Formula  Case  Functional  Remark  Lower limit of log10 of the uptake rate on bare Si over that on Si3N4 (400 °C)  Lower limit of log10 of the uptake rate on bare Si over that on Si3N4 (500 °C)  Lower limit of log10 of the uptake rate on bare Si over that on Si3N4 (600 °C)  Upper limit of log10 of the uptake rate on bare Si over that on Si3N4 (400 °C)  Upper limit of log10 of the uptake rate on bare Si over that on Si3N4 (500 °C)  Upper limit of log10 of the uptake rate on bare Si over that on Si3N4 (600 °C)
bare Si(100), with buckled dimers (p(2×2)) versus amorphous Si3N4 with 4.3 NH2 and 4.3 NH per nm²  initial uptake of B2H6 with no inhibitor, p_precursor = 10 Pa  transition-state theory on r2SCAN+rVV10 (no better than guessing on published processes)  this method missed its lab check on sticking probabilities; first steps on ideal surfaces, not a film's selectivity; one patch of a glass that a learned potential made; the limits are for a further step that takes 1 s or no time; the slab has a lower form; this approach missed its lab check on selectivity; uptake on bare Si may be too low  -0.1  -1.7  -2.9  8.3  9.5  9.9